Simulation summary

The [1-10] step on the (110) surface of copper [Fm-3m, #225] (obtained from the unreconstructed stepped (5 5 -1) surface with single-layer steps and 8.9 Å terraces) was studied in r²SCAN+rVV10 on rescaled PBEsol geometries (remark: this method missed its lab check), where its step formation energy per period equals 17 meV and its step formation energy per length equals 6.8 meV/Å.
Within RPBE on rescaled PBEsol geometries, the [0001] step on the (10-10) surface of elemental ruthenium [P6_3/mmc, #194] (single-height step modelled by the stepped (4-1-30) surface without reconstruction, terraces 9.4 Å across ending in two closely spaced planes, edge termination most favoured by PBEsol, whose most undercoordinated atom is 7-coordinate Ru) (remark: the same calculation in r2SCAN+rVV10 missed its lab check) is found to have a step formation energy per period of 918 meV and a step formation energy per length of 213.5 meV/Å.
Within RPBE on rescaled PBEsol geometries, the close-packed step with a triangular microfacet (type B) between (111) terraces of iridium [Fm-3m, #225] (obtained from the unreconstructed stepped (331) surface with single-layer steps and 5.5 Å terraces) (remark: the same calculation in r2SCAN+rVV10 missed its lab check) is found to have a step formation energy per period of 549 meV and a step formation energy per length of 199.7 meV/Å.
Within DFT (PBEsol), a surface step running in the [010] direction on the (100) facet with aluminum termination of nickel monoaluminide [Pm-3m, #221] ((201) vicinal, 5.7 Å terraces, step height 1 layer, no reconstruction, 2nd-lowest-energy edge termination (PBEsol, midpoint μ), min. CN = 6 at Al, Al excess 0.5 atoms/period vs bulk + terraces) (remark: the same calculation in r2SCAN+rVV10 missed its lab check) is found to have a step formation energy per period (chemical potentials midway between the pure elements' limits) of 698 meV, a step formation energy per length (chemical potentials midway between the pure elements' limits) of 243.9 meV/Å, a step formation energy per period (Ni-rich, at pure Ni's chemical potential) of 1038 meV and a step formation energy per period (Al-rich, at pure Al's chemical potential) of 359 meV.
A surface step running in the [010] direction on the (100) facet with aluminum termination of ruthenium monoaluminide [Pm-3m, #221] (unreconstructed single-layer step, vicinal (301) surface, terrace width 8.9 Å, most stable edge termination in PBEsol at mid-range chemical potentials, lowest-coordinated atom 6-fold Al, excess of 0.5 Al atoms per period relative to bulk plus terraces) was studied in LDA on rescaled PBEsol geometries (remark: the same calculation in r2SCAN+rVV10 missed its lab check), where its step formation energy per period (chemical potentials midway between the pure elements' limits) equals 946 meV, its step formation energy per length (chemical potentials midway between the pure elements' limits) equals 319.5 meV/Å, its step formation energy per period (Ru-rich, at pure Ru's chemical potential) equals 1260 meV and its step formation energy per period (Al-rich, at pure Al's chemical potential) equals 632 meV.
Within r²SCAN+rVV10 on rescaled PBEsol geometries, the type A step (close-packed edge, {100}-type riser) between (111) terraces of scandium trialuminide (L12 structure, unreconstructed, one layer high, from the vicinal (223) surface with terraces 11.6 Å wide, second lowest-energy edge termination in PBEsol at midway chemical potentials, whose least coordinated atom is Al with 7 neighbours, with 0.33 fewer Sc atoms per period than the crystal and its terraces would have) (remark: this method missed its lab check) is found to have a step formation energy per period (chemical potentials midway between the pure elements' limits) of 849 meV, a step formation energy per length (chemical potentials midway between the pure elements' limits) of 147.2 meV/Å, a step formation energy per period (Al-rich, at pure Al's chemical potential) of 524 meV and a step formation energy per period (Sc-rich, at pure Sc's chemical potential) of 1175 meV.
Within RPBE on rescaled PBEsol geometries, the [011] step on the (100) surface of titanium(III) nitride [Fm-3m, #225] (single-height unreconstructed steps separated by 10.4 Å terraces on (7 -1 1), edge termination ranked second in stability by PBEsol at the centre of the chemical potential window, lowest coordination number 3 on Ti, 0.5 N atoms missing per period with respect to bulk and terraces) (remark: the same calculation in r2SCAN+rVV10 missed its lab check) is found to have a step formation energy per period (chemical potentials midway between the pure elements' limits) of 1180 meV, a step formation energy per length (chemical potentials midway between the pure elements' limits) of 389.9 meV/Å, a step formation energy per period (Ti-rich, at pure Ti's chemical potential) of 413 meV and a step formation energy per period (N-rich, at pure N's chemical potential) of 1947 meV.
The [1-10] step on the (110) surface of elemental tantalum [Im-3m, #229] (obtained from the unreconstructed stepped (3 3 -2) surface with single-layer steps and 4.9 Å terraces) was studied in LDA on rescaled PBEsol geometries (remark: the same calculation in r2SCAN+rVV10 missed its lab check), where its step formation energy per period equals 928 meV and its step formation energy per length equals 201.3 meV/Å.
Within DFT (PBEsol), the [010] step on the (100) surface of aluminium [Fm-3m, #225] (obtained from the unreconstructed stepped (301) surface with single-layer steps and 6.0 Å terraces) (remark: the same calculation in r2SCAN+rVV10 missed its lab check) is found to have a step formation energy per period of 240 meV and a step formation energy per length of 59.8 meV/Å.
The open step along [11-2] on the (111) surface of NiSi2 (fluorite structure, unreconstructed, terrace ending in a whole Si-Ni-Si layer, one layer high, from the vicinal (132) surface with terraces 7.6 Å wide, lowest-energy edge termination in PBEsol at midway chemical potentials, whose least coordinated atom is Si with 5 neighbours, stoichiometric) was studied in RPBE on rescaled PBEsol geometries (remark: the same calculation in r2SCAN+rVV10 missed its lab check), where its step formation energy per period equals 928 meV and its step formation energy per length equals 138.4 meV/Å.
Within DFT (PBEsol), the step along [1-10] on the (110) surface of WSi2 (C11b structure, unreconstructed, one layer high, from the vicinal (2 2 -1) surface with terraces 15.6 Å wide, second lowest-energy edge termination in PBEsol at midway chemical potentials, whose least coordinated atom is Si with 5 neighbours, stoichiometric) (remark: the same calculation in r2SCAN+rVV10 missed its lab check; the unreconstructed terrace may be unstable against steps) is found to have a step formation energy per period of 636 meV and a step formation energy per length of 140.2 meV/Å.
The non-close-packed step running along [11-2] on the (111) surface of cobalt disilicide (C1 (fluorite) structure, non-reconstructed stepped (375) surface, whole Si-Co-Si sandwich outermost, one-layer steps between 9.4 Å terraces, energetically most favourable edge in PBEsol halfway between the chemical potential limits, edge coordination down to 5 at Si, surplus of 1 Si per step period over crystal and terraces) was studied in LDA on rescaled PBEsol geometries (remark: the same calculation in r2SCAN+rVV10 missed its lab check), where its step formation energy per period (chemical potentials midway between the pure elements' limits) equals 1406 meV, its step formation energy per length (chemical potentials midway between the pure elements' limits) equals 217.1 meV/Å, its step formation energy per period (Co-rich, at pure Co's chemical potential) equals 1867 meV and its step formation energy per period (Si-rich, at pure Si's chemical potential) equals 944 meV.
The [001] step on the (110) surface of wolfram [Im-3m, #229] (obtained from the unreconstructed stepped (320) surface with single-layer steps and 11.2 Å terraces) was studied in LDA on rescaled PBEsol geometries (remark: the same calculation in r2SCAN+rVV10 missed its lab check), where its step formation energy per period equals 940 meV and its step formation energy per length equals 299.2 meV/Å.
Within RPBE on rescaled PBEsol geometries, the [010] step on the (100) surface of elemental rhodium [Fm-3m, #225] (obtained from the unreconstructed stepped (401) surface with single-layer steps and 7.5 Å terraces) (remark: the same calculation in r2SCAN+rVV10 missed its lab check) is found to have a step formation energy per period of 347 meV and a step formation energy per length of 90.1 meV/Å.
Within LDA on rescaled PBEsol geometries, the non-close-packed step running along [1-100] on the (0001) surface of cobalt metal [P6_3/mmc, #194] (unreconstructed monolayer-high steps modeled by a (11-26) vicinal slab with 3.7 Å terraces, mean value for the two steps that alternate) (remark: the same calculation in r2SCAN+rVV10 missed its lab check) is found to have a step formation energy per period of 971 meV and a step formation energy per length of 230.8 meV/Å.
The step along [-111] on the (211) surface of Mo [Im-3m] (unreconstructed, one layer high, from the vicinal (734) surface with terraces 15.5 Å wide) was studied in DFT (PBEsol) (remark: the same calculation in r2SCAN+rVV10 missed its lab check), where its step formation energy per period equals 187 meV and its step formation energy per length equals 69.0 meV/Å.
Within LDA on rescaled PBEsol geometries, the densely packed steps that alternate between A and B on the (0001) facet of titanium [P6_3/mmc, #194] (unreconstructed monolayer-high steps modeled by a (01-16) vicinal slab with 7.5 Å terraces, mean value for the two steps that alternate) (remark: the same calculation in r2SCAN+rVV10 missed its lab check) is found to have a step formation energy per period of 265 meV and a step formation energy per length of 92.4 meV/Å.